Computed values

MnSnS4 [No. 10]
functional: r2SCAN+rVV10
formation energy: -0.7 eV per atom